Calculated properties

TaRu3O8 (C2/m), at 5 GPa | MACE-MPA-0 (machine-learned potential) | cell volume per atom: 11.0 Å3/atom
Ca₂CuP₂Pd (No. 187) | hybrid DFT (HSE06) | electronic DOS in a window of about ±0.2 eV centered on the Fermi energy: 0.136 states/eV per atom